Formula & Space group & Case & Method & Remark & E$_{surf}$ [J/m^2] \\
\hline
AlSi$_{5}$B$_{23}$(1$\bar{1}$0) slab & P1, no. 1 & - & r2SCAN+rVV10 & may be polar & 2.05 \\
La$_{6}$Cr$_{6}$O$_{17}$(312) slab & C2, no. 5 & - & r2SCAN+U & - & 1.40 \\
Ba$_{2}$Sb(101) slab & I4/mmm, no. 139 & - & r2SCAN+rVV10 & - & 0.48 \\
KFe2Ge3O8(OH)3 & P63/m & (11-22) surface & r2SCAN+U & - & 1.01 \\
BaMn$_{2}$Te$_{2}$S(011) slab & Pmmn, no. 59 & - & r2SCAN+rVV10 & - & 0.45 \\
ScTiMn$_{4}$(21$\bar{3}$1) slab & R3m, no. 160 & - & DFT-r2SCAN & - & 1.86 \\
Pb2MgIrO6 & C2/m & (100) surface & DFT-r2SCAN & - & 0.92 \\
Ru$_{3}$B(0001) slab & P6$_{3}$22, no. 182 & - & DFT-r2SCAN & - & 2.01 \\